We ran r²SCAN on YHg (110) (Pm-3m) (13.0 Å film) and found that its avg. NN distance r_NN is 3.169 angstrom, its film thickness (nucleus to nucleus) is 10.45 angstrom and its closest atom–atom distance is 3.154 angstrom.
When CoNiAlIn (I4/mmm) is calculated with PBEsol, the density of states N(E) averaged over approximately E_F ± 0.4 eV is 0.545 states/eV per atom, the spin polarization ratio near the Fermi energy is 0.03 %, the largest atomic spin magnetic moment is 0.623 μB and the mixing enthalpy with respect to P4/mmm CoNiIn2 and P4/mmm CoNiAl2 is 80.19 meV per atom.
We ran PBEsol on Ti4Ni4Si3Ge (P-43m) and found that its ΔE_f is -0.80 eV/atom.
When neutral antisite Na on the As sublattice (NaAs) in NaMnAs (P4/nmm) (24-atom cell) is calculated with PBE, the total spin magnetic moment of the cell is 0.000 μB and the largest atomic spin magnetic moment is 3.362 μB.
When CsCl-type cobalt monosilicide (110) (7.8 Å film) is calculated with PBEsol, the avg. NN distance r_NN is 2.328 angstrom, the film thickness (nucleus to nucleus) is 6.032 angstrom and the closest atom–atom distance is 2.273 angstrom.
When the (100) surface of NbSiAs (P4/nmm) (7.0 Å film) is calculated with PBEsol, the density of states N(E) averaged over approximately E_F ± 0.2 eV is 0.600 states/eV per atom.
We ran LDA on SrAlGe (P-6m2) and found that its density of states N(E) averaged over approximately E_F ± 0.2 eV is 0.431 states/eV per atom and its Fermi-surface average of v_F is 5.921 10⁵ m/s.
When HfPtSi2 (010) (Pmc2_1) (20.4 Å film) is calculated with LDA, the work function is 3.68 eV.
We ran rev-vdW-DF2 on a 2D slab of 4Ha-niobium(IV) selenide (1 layer) (remark: doubtful: it includes the strain energy of another functional's geometry) and found that its ΔE_f is -0.76 eV/atom.
When the (110) surface of LiBi (P4/mmm) (4.7 Å film) is calculated with r²SCAN, the density of states N(E) averaged over approximately E_F ± 0.2 eV is 0.386 states/eV per atom.
When HfZr2W3N6 (P3) is calculated with MS2, the mean atomic volume is 11.5 Å³/atom.
We ran PBEsol on the (100) surface of HfTiGe2Si2 (C2) (4.4 Å film) and found that its avg. NN distance r_NN is 2.544 angstrom, its film thickness (nucleus to nucleus) is 2.905 angstrom and its closest atom–atom distance is 2.505 angstrom.